DFT results

LDA gives MgCd₅ [P6̄2m] a DOS near EF (about ±0.2 eV) of 0.244 states/eV per atom.
TASK gives Sr2AuBiO6 [C2/m] an average electron effective mass of 2.48 m0.
HSE06 predicts that LiCa₂SbO [P4/mmm] has a theoretical bandgap of 0.97 eV.
PBEsol0 predicts that NiWF₆ [R3̄] has a magnetic moment of 0.00 Bohr magnetons per atom.
LDA gives TaGe₂ [P6₄22] (keeping the TaSi₂ lattice) (remark: doubtful) a DOS near EF (about ±0.2 eV) of 0.348 states/eV per atom.
PBEsol gives Na2CuPS4 [I-4] a theoretical lowest direct bandgap of 2.171 eV.
SCAN predicts that Zr₂CuAl [Pmmm] has a ΔHf of -0.31 eV/atom.
PBEsol predicts that WIrGe [F-43m] has a volume per atom of 17.1 Å³/atom.